Calculated properties

| compound | symmetry | theory | volume [Å³ per atom] |
|---|---|---|---|
| Sn2GaCr2V3 | I4/m, No. 87 | r2SCAN | 16.4 |
| SnIrZr2 | P-1, No. 2 | r2SCAN | 21.0 |